Calculated properties

Within PBEsol, TiTaVCo3Sn2Bi in Cm is found to have a ρ_calc of 9.91 g cm⁻³ and an E_hull (compound itself excluded from the hull) of 55 meV/atom.

the (001) BaZr₂Ir₃Al₃ surface in P4/nmm, No. 129 was studied in r2SCAN, where its work function φ equals 2.03 eV.

Within r2SCAN, the (001) SrPb₄Bi₅Cu₅O₁₀Se₅ surface in P4/n, No. 85 is found to have a surface formation energy of 0.10 J/m^2.

NiO₂ (nickel dioxide) in Pnma, No. 62 was studied in r2SCAN+rVV10, where its ρ_calc equals 5.48 g cm⁻³ and its cohesive energy Ec equals 4.45 eV per atom.

Within r2SCAN+U, SrNiO₃ (strontium nickelate) in P6₃/mmc, No. 194 is found to have a compression modulus of 138 GPa.

Al₂SbAs in P3m1, No. 156 was studied in G0W0 from r2SCAN (with r2SCAN's spin-orbit coupling added), where its minimum vertical band gap from one-shot GW with spin-orbit coupling equals 1.14 eV and its calculated energy of the minimum direct gap above Eg in G₀W₀ with SO coupling equals 0.00 eV.

Within r2SCAN, MgHf₂ in P-3m1, No. 164 is found to have a volume per atom of 22.6 Å³ per atom.

Mn₂MoN₃ in P6₃/mmc, No. 194 was studied in r2SCAN, where its maximum local magnetic moment equals 3.43 μB, its μ_0M_s equals 0.00 T, its magnitude of the spin polarisation of the Fermi-level density of states equals 0.00 % and its energetic preference for ferromagnetism over the lowest-lying alternative ordering equals -199 meV per magnetic atom.